DFT results

| crystal | space group | theory | atomic volume [Å3/atom] |
|---|---|---|---|
| Al8AsN7 | F-43m | r2SCAN | 11.7 |
| NbW2Ta3 | P4/mmm | SevenNet-l3i5 (machine-learned potential) | 17.4 |